Task: estimate the ωB97X-D3(BJ) result for gaseous WBr⁻ (quintet, anion of: tungsten monobromide) (remark: a ground state's spin is unsure).
Answer: zero-point energy 0.013 eV and vibrational wavenumber in the harmonic approximation 206 1/cm

Task: estimate the ωB97X-D3(BJ) result for gaseous AlH2Et⁺ (doublet, cation of: ethyldihydridoaluminium).
Answer: zero-point energy 2.051 eV

Task: estimate the ωB97X-D3(BJ) result for gaseous ScH3⁺ (doublet, rearranged, cation of: scandium trihydride).
Answer: zero-point energy 0.483 eV

Task: estimate the ωB97X-D3(BJ) result for gaseous RuF3⁺ (triplet, cation of: ruthenium trifluoride) (remark: a ground state's spin is unsure).
Answer: zero-point energy 0.168 eV

Task: estimate the ωB97X-D3(BJ) result for gaseous Cr(CO)4 (name: tetracarbonylchromium).
Answer: zero-point energy 0.920 eV

Task: estimate the ωB97X-D3(BJ) result for gaseous GaH3 (name: gallium trihydride).
Answer: zero-point energy 0.516 eV

Task: estimate the ωB97X-D3(BJ) result for gaseous RuH(CO)4⁺ (singlet, cation of: tetracarbonylhydridoruthenium).
Answer: zero-point energy 1.166 eV

Q: What does ωB97X-D3(BJ) give for gaseous Sb(SiMe3)⁻ (doublet, anion of: (trimethylsilyl)antimony)?
A: The zero-point energy is 3.014 eV.

Task: estimate the ωB97X-D3(BJ) result for gaseous CoBr3⁺ (quartet, rearranged, cation of: cobalt tribromide).
Answer: zero-point energy 0.064 eV

Q: What does ωB97X-D3(BJ) give for gaseous SnPhCl3⁻ (doublet, anion of: trichloro(phenyl)tin)?
A: The zero-point energy is 2.551 eV.

Q: What does ωB97X-D3(BJ) give for gaseous MoF4 (name: molybdenum tetrafluoride)?
A: The zero-point energy is 0.208 eV, the min. harmonic vib. freq. is 101 1/cm and the highest harmonic vibrational frequency is 713 1/cm.

Task: estimate the ωB97X-D3(BJ) result for gaseous B(allyl)Cl2⁺ (doublet, cation of: (allyl)dichloroborane).
Answer: zero-point energy 2.083 eV

Q: What does ωB97X-D3(BJ) give for gaseous Ir(dmae)⁻ (quartet, anion of: (2-dimethylaminoethoxo)iridium) (remark: a ground state's spin is unsure)?
A: The zero-point energy is 3.905 eV.

Task: estimate the ωB97X-D3(BJ) result for gaseous AuO⁻ (singlet, anion of: gold monoxide).
Answer: zero-point energy 0.041 eV and vibrational wavenumber in the harmonic approximation 658 1/cm

Q: What does ωB97X-D3(BJ) give for gaseous SiH(NCO) (name: hydrido(isocyanato)silicon)?
A: The zero-point energy is 0.556 eV, the min. harmonic vib. freq. is 95 1/cm and the highest harmonic vibrational frequency is 2359 1/cm.

Q: What does ωB97X-D3(BJ) give for gaseous HfCl3I⁻ (doublet, anion of: trichloroiodohafnium)?
A: The zero-point energy is 0.095 eV, the min. harmonic vib. freq. is 47 1/cm and the highest harmonic vibrational frequency is 329 1/cm.

Q: What does ωB97X-D3(BJ) give for gaseous MnH(CO)2 (name: dicarbonylhydridomanganese) (remark: a ground state's spin is unsure)?
A: The zero-point energy is 0.515 eV, the min. harmonic vib. freq. is 62 1/cm and the highest harmonic vibrational frequency is 2181 1/cm.

Task: estimate the ωB97X-D3(BJ) result for gaseous nPr⁺ (singlet, rearranged, cation of: propyl radical).
Answer: zero-point energy 2.420 eV

Task: estimate the ωB97X-D3(BJ) result for gaseous AsI2 (name: arsenic diiodide).
Answer: zero-point energy 0.038 eV

Q: What does ωB97X-D3(BJ) give for gaseous Ni(OH)(Me-amd) (name: (N,N'-dimethylacetamidinato)(hydroxo)nickel)?
A: The zero-point energy is 3.937 eV.

Task: estimate the ωB97X-D3(BJ) result for gaseous HfCl(NH2)⁺ (doublet, cation of: amidochlorohafnium).
Answer: zero-point energy 0.697 eV, min. harmonic vib. freq. 124 1/cm and highest harmonic vibrational frequency 3598 1/cm

Q: What does ωB97X-D3(BJ) give for gaseous TaCl2⁺ (triplet, cation of: tantalum dichloride)?
A: The zero-point energy is 0.064 eV.

Q: What does ωB97X-D3(BJ) give for gaseous SiPhCl3⁻ (doublet, anion of: trichloro(phenyl)silane)?
A: The zero-point energy is 2.602 eV.

Task: estimate the ωB97X-D3(BJ) result for gaseous WCl5(OiPr)⁺ (doublet, cation of: pentachloro(isopropoxo)tungsten) (remark: the ion is at best metastable).
Answer: zero-point energy 2.889 eV